According to PBEsol on r2SCAN+rVV10 geometries, a free-standing Hf₀.₅Zr₀.₅O₂ slab (parent phase: polar orthorhombic Pca21, orientation: (100), cation layers: 6) (polarization along c, alternating Hf and Zr planes, 1 O replaced by NH per 26 Å² cell on each surface) (remark: not checked against measurements; the bare film is only metastable) has a reaction energy relative to the bare film per O replaced by NH, with NH₃ consumed and H₂O released (negative if favorable) of 1.004 eV.
According to PBEsol on r2SCAN+rVV10 geometries, a free-standing (010) film of 6 cation layers cut from polar orthorhombic (Pca21) ZrO2 (polar axis c, with 1 HF taken up on each face per 27 Å² cell) (remark: not checked against measurements; the bare film is only metastable) has a ΔE per adsorbed HF with respect to the clean film (negative when adsorption is favored) of -2.150 eV.